First-principles data

Within PBEsol, Sc$_3$Te$_2$S$_2$ [C2/m] is found to have a N(E) within ~0.4 eV of E$_F$ of 0.321 states/eV per atom.
CaYPd$_6$Au$_4$ [Immm] was studied in r2SCAN+SOC, where its N(E) within ~0.4 eV of E$_F$ equals 0.480 states/eV per atom.
ZrTiN$_2$ [P$\bar{6}$] was studied in HSE06, where its N(E) within ~0.4 eV of E$_F$ equals 0.449 states/eV per atom.
Within PBEsol, VNi$_2$ [Cmcm] (in the NbNi$_2$ lattice) is found to have a N(E) within ~0.4 eV of E$_F$ of 0.988 states/eV per atom and a highest Γ-point phonon frequency of the simulation cell of 221.2 cm-1.